1. NiRu3Mo2(11-20) (space group #187), 8.2 Å thick layer: r²SCAN (remark: doubtful) specific surface energy 2.62 J/m2
2. BiIn7Au4 (space group #215), neutral native Au interstitial, periodic cell with 24 atoms: SOGGA electronic DOS in a window of about ±0.4 eV centered on the Fermi energy 0.346 states/eV per atom
3. AlLaGeO5 (space group #15), neutral La monovacancy, pure-element reservoirs, 32-atom supercell: LDA (remark: doubtful: it includes the strain energy of another functional's geometry) E_form 14.01 eV
4. Hf2CuGe (space group P21/m), (010) surface, 7.5 Å film: GGA-PBEsol work function Φ 3.80 eV
5. SrZrTeO6 (space group P312): HSE06 calculated largest energy gap near the Fermi level 4.538 eV, calculated E_LUMO − E_HOMO 4.538 eV
6. Ga2Ni2Sr, (101)-oriented film, slab thickness of about 12 Å, indexed in the ordered cell, Ga atoms nearest the surface replaced with Si: GGA-PBEsol work function Φ 4.26 eV
7. Ge3Si5 (space group #115), neutral Ge monovacancy (site 2 of 2), supercell of 32 atoms, under germanium-rich conditions: PET-OMAD-S (machine-learned potential) E_form 3.08 eV
8. AlCuV (space group #107), neutral interstitial H atom, pure-element reservoirs, 27-atom supercell: r²SCAN E_form -0.01 eV
9. chalcopyrite GaInSb2(110), 11.2 Å thick layer: GGA-PBEsol specific surface energy 0.51 J/m2
10. Th2Ge (space group I4/mcm), (101) surface, 6.9 Å film: r²SCAN calculated E_g 0.00 eV
11. Cu2Ge3O8(100) (space group #12), 9.6 Å thick layer: HSE06 (remark: not the ground state) mean NN distance 1.869 Å, distance between the top and bottom atomic planes of the slab 7.686 Å, closest atom–atom distance 1.824 Å
12. CrLiRb2I6 (space group #164): r²SCAN (remark: doubtful) conduction-band effective mass 1.10 m0